a Σ3 (111) twin boundary in molybdenum was studied in r²SCAN, where its boundary energy equals 2.06 J/m², its excess volume equals 0.283 Å and its specific resistance equals 0.748 fΩ m².

Within PET-MAD (a learned potential), B hopping along Si²⁺-O-Si³⁺ at a Si(001)/SiO2 interface, model A (across 20: Si-O-Si 147°) with charge +1 is found to have a formation energy relative to the atom in crystalline Si and a host with the same charge of 2.24 eV and a migration barrier of 0.932 eV.